Simulation summary

Calculations on the reaction IrCp(CO)2* + O* → IrCp(CO)* + CO2* on Ir(211) precovered with 7.7 O per nm² (slab area 1.82 × 10⁻¹⁴ cm² per cell) with harmonic transition-state theory on RPBE//rev-vdW-DF2 (remark: an adsorbed state may be short-lived; the barrier may be too low, as DFT didn't follow the whole path; DFT didn't follow the whole path; may be too fast, as any rise to the separated fragments isn't counted) yield a 200 °C forward rate constant per site at unit coverages, log10(k/s⁻¹) of -9.1, a 300 °C forward rate constant per site at unit coverages, log10(k/s⁻¹) of -5.3 and a 400 °C forward rate constant per site at unit coverages, log10(k/s⁻¹) of -2.6.
Calculations on the loss of one H atom from adsorbed RuH(PF3)4 to the Ru(0001) surface, leaving Ru(PF3)4* and H* with harmonic transition-state theory on r2SCAN+rVV10//rev-vdW-DF2 (remark: the same calculation in rev-vdW-DF2 missed its lab check on barriers; a bond is so stretched that an adsorbate may be little more than its pieces) yield a decadic logarithm of the forward rate coefficient in s⁻¹ at 200 °C of 12.5, a decadic logarithm of the forward rate coefficient in s⁻¹ at 300 °C of 12.6 and a decadic logarithm of the forward rate coefficient in s⁻¹ at 400 °C of 12.7.